Formula; Case; Theory; Remark; C_Q (e²qQ/h) of ⁷¹Ga [MHz]
amorphous InGaZnO₄ quenched at 3 K/ps; "Ga atom (bonded to 4 O; 3.76 Å from the defect) at an O vacancy (charge 0; the missing O was bonded to 3 In; nearest metals In at 1.9 Å, In at 2.0 Å, In at 2.1 Å, Zn at 2.9 Å and Ga at 3.4 Å)"; HSE06 on r²SCAN geometries; "such values missed their lab check; a learned potential made the glass"; -19.1